DFT results

At the PBE perturbation theory for the electronic part and Born charges, with r2SCAN-D4 force constants level, LAU-type SiGeO4 with 2 CF2 bridges shows a static dielectric constant (k value) of 3.98.
According to PBE perturbation theory for the electronic part and Born charges, with r2SCAN-D4 force constants, CHA-SiO₂ (1 S bridges) has a static dielectric constant (k value) of 2.94.